We ran PBEsol on Mo2Co2IrSi4 (Cm) and found that its DOS within ~0.4 eV of E_F is 0.597 states/eV per atom and its formation energy referenced to the Imm2 phases of Mo2Co3Si4 and Mo2Ir3Si4 is 23.29 meV per atom.
We ran LDA on Nb_Mo in W2MoAl (Ama2) (on 1 of 8 sublattice sites) and found that its DOS within ~0.4 eV of E_F is 0.391 states/eV per atom.
When Hf3ZrNb2N6 (P-6m2) is calculated with MS-PBEl, the DOS within ~0.4 eV of E_F is 0.327 states/eV per atom.
When neutral H_i in BaSrMg4 (F-43m) (calculated in a cell of 24 atoms) is calculated with LAK, the DOS within ~0.4 eV of E_F is 0.703 states/eV per atom.
When Zr6CuGa2 (P31m) is calculated with PBEsol, the DOS within ~0.4 eV of E_F is 1.118 states/eV per atom.
When orthorhombic RuB2 is calculated with PBEsol, the DOS within ~0.4 eV of E_F is 0.254 states/eV per atom.
When ScPd5In4 (P4/mmm) is calculated with r2SCAN, the DOS within ~0.4 eV of E_F is 0.371 states/eV per atom.
When Ru9Ir7 (P3m1) is calculated with BEEF-vdW, the DOS within ~0.4 eV of E_F is 0.960 states/eV per atom.
When neutral V_N in Hf6N2O (P-31m) (calculated in a cell of 27 atoms) is calculated with r2SCAN+SOC, the DOS within ~0.4 eV of E_F is 0.536 states/eV per atom.
We ran HISS on neutral V_In (4-fold site) in Sr3In7Ga4 (P-1) (calculated in a cell of 28 atoms) and found that its DOS within ~0.4 eV of E_F is 0.310 states/eV per atom.
When Al substituting for Zn in RhPt2Zn4 (I4/mmm) (25% Al) is calculated with HISS, the DOS within ~0.4 eV of E_F is 0.197 states/eV per atom.
When neutral Hf_Zr in HfZrIr4Zn2 (P4/mmm) (calculated in a cell of 32 atoms) is calculated with PBEsol (remark: doubtful), the DOS within ~0.4 eV of E_F is 0.197 states/eV per atom.
We ran PBEsol on K on the Ti site in γ-AlTi (1 out of 16) and found that its DOS within ~0.4 eV of E_F is 0.901 states/eV per atom.
We ran HSE06 on Fe_Ru in PdRuF6 (R-3) (on 1 of 4 sublattice sites) (remark: doubtful: the cell isn't fully relaxed) and found that its DOS within ~0.4 eV of E_F is 0.126 states/eV per atom, its spin polarisation in the vicinity of the Fermi level is -99.11 %, its cell spin magnetic moment is 10 μB and its maximum local spin moment is 4.251 μB.
When PdIn6 (P4/mmm) is calculated with MS-B86bl, the DOS within ~0.4 eV of E_F is 0.446 states/eV per atom.
We ran PBEsol on CaLa3Pd12 (P4/mmm) and found that its DOS within ~0.4 eV of E_F is 0.513 states/eV per atom.
We ran HSE06 on cubic perovskite CsEuF3 and found that its DOS within ~0.4 eV of E_F is 0.001 states/eV per atom and its maximum local spin moment is 6.835 μB.
We ran rVV10 on neutral Rh_Ag in Ag2RhCl6 (R-3) (calculated in a cell of 36 atoms) and found that its DOS within ~0.4 eV of E_F is 0.697 states/eV per atom.
When Sr substituting for Ca in Ca2Pd3Al4Ge (P-4m2) (1 in 8) is calculated with r2SCAN+rVV10+SOC, the DOS within ~0.4 eV of E_F is 0.436 states/eV per atom.
When Y6Bi2SbO6 (Fmmm) is calculated with MS0, the DOS within ~0.4 eV of E_F is 0.134 states/eV per atom.
When Sr4Au3Bi (I4/mmm) is calculated with r2SCAN+rVV10, the DOS within ~0.4 eV of E_F is 0.457 states/eV per atom.
When a neutral Ru vacancy (site 1 of 3) in Y4Ru3Rh (P4/mmm) (32-atom cell) is calculated with HLE17, the DOS within ~0.4 eV of E_F is 0.612 states/eV per atom.
We ran HSE06 on neutral C_i in Si2C (P2/m) (calculated in a cell of 24 atoms) and found that its DOS within ~0.4 eV of E_F is 0.112 states/eV per atom.
We ran PBEsol on neutral Sn_Ni in Ni2AuSn4 (R-3m) (calculated in a cell of 28 atoms) and found that its DOS within ~0.4 eV of E_F is 0.378 states/eV per atom.
When NiAg3Cu2Al8 (Pm) is calculated with r2SCAN, the DOS within ~0.4 eV of E_F is 0.320 states/eV per atom.
When a neutral As-on-Au antisite in LaAuAs (P3m1) (27-atom cell) is calculated with HSE06 (remark: doubtful: a reported test of magnetic order or of stability may not show what is said of it), the DOS within ~0.4 eV of E_F is 0.305 states/eV per atom.
We ran HISS on MoRh4 (C2/m) and found that its DOS within ~0.4 eV of E_F is 0.779 states/eV per atom.
We ran r2SCAN on Ba2TaNbO6 (Fm-3m) and found that its DOS within ~0.4 eV of E_F is 0.268 states/eV per atom.
We ran PBEsol on neutral V_Ti in Ti2RuPt5 (Pbam) (calculated in a cell of 32 atoms) and found that its DOS within ~0.4 eV of E_F is 0.635 states/eV per atom.
We ran r2SCAN on a neutral Pd vacancy (site 2 of 5) in MoPd12Au3 (P4/mmm) (32-atom cell) and found that its DOS within ~0.4 eV of E_F is 1.035 states/eV per atom.
We ran r2SCAN on neutral V_Co in CoCuAl4 (P3m1) (calculated in a cell of 24 atoms) and found that its DOS within ~0.4 eV of E_F is 0.406 states/eV per atom, its spin polarisation in the vicinity of the Fermi level is -2.41 %, its cell spin magnetic moment is 0.831 μB and its maximum local spin moment is 0.360 μB.
When Zr2Sc16As6P9S3 (P1) (far pair) is calculated with vdW-DF-cx, the DOS within ~0.4 eV of E_F is 0.283 states/eV per atom.